Simulation summary

SrRuO3 [I4/mcm]; PBE; density of states within about 0.4 eV of the Fermi level: 0.516 states/eV per atom; spin polarisation near the Fermi level: -25.78 %; largest spin moment on one atom: 1.270 μB [expt.: SrRuO3 (perovskite, Pnma): ordered moment = 1.4 μB (for Ru, neutron diffraction)]
Zr3NbN4 [Cmmm], carbon-for-nitrogen substitution (C_N) (next to 1 Nb and 5 Zr), sublattice concentration 1/16; PBEsol; density of states within about 0.4 eV of the Fermi level: 0.349 states/eV per atom
Hf5ZrN6 [P-6m2], neutral hafnium vacancy (V_Hf) (site 3 of 3), 48-atom supercell; rev-vdW-DF2; density of states within about 0.4 eV of the Fermi level: 0.245 states/eV per atom
Ti2Nb2C3N [I4/mmm]; PBEsol; density of states within about 0.4 eV of the Fermi level: 0.331 states/eV per atom; energy of mixing from TiNbN2 and TiNbC2 in the P4/mmm structure: -6.407 meV/atom
W4MoSi10 [Fmmm], Ti substituting for W (site 1 of 2), 1 in 12; PBEsol; density of states within about 0.4 eV of the Fermi level: 0.181 states/eV per atom
tetragonal ZrH2; PBEsol; density of states within about 0.4 eV of the Fermi level: 0.219 states/eV per atom
Sr2TiRuO6 [P4/mmm], lanthanum-for-strontium substitution (La_Sr), sublattice concentration 1/8; PBE; density of states within about 0.4 eV of the Fermi level: 0.332 states/eV per atom
ZrNi5 [F-43m]; optB88-vdW (remark: doubtful); density of states within about 0.4 eV of the Fermi level: 1.047 states/eV per atom
ZrWC [P3m1], neutral antisite zirconium on the tungsten sublattice (Zr_W), 27-atom supercell; LAK; density of states within about 0.4 eV of the Fermi level: 0.416 states/eV per atom
HfAl3 [C2/m]; revPBE; density of states within about 0.4 eV of the Fermi level: 0.268 states/eV per atom
LiIn [Pm-3m], neutral antisite indium on the lithium sublattice (In_Li), 32-atom supercell; SCAN; density of states within about 0.4 eV of the Fermi level: 0.293 states/eV per atom
MgRuSn4 [I4/mcm], silver-for-magnesium substitution (Ag_Mg), sublattice concentration 1/4; BLYP; density of states within about 0.4 eV of the Fermi level: 0.253 states/eV per atom